Computed values

With r2SCAN+rVV10, we obtain for a SiZr3(121) slab (P42/n) a surface energy σ of 2.21 J/m^2.

With r2SCAN+rVV10, we obtain for a C49 HfSi2(021) slab a surface energy σ of 1.64 J/m^2.

With r2SCAN+rVV10, we obtain for AgSr2Zn7 (P-4m2) a ρ of 6.12 g/cc, a decomposition energy ΔEd (compound minus competing phases) of 41 meV atom⁻¹, an E_coh per atom of 2.09 eV atom⁻¹ and a density of states at the Fermi energy of 0.49 per eV per atom.

Calculations on AcPtAl (Pnma) with DFT (r2SCAN) yield a ΔHf of -1.03 eV atom⁻¹.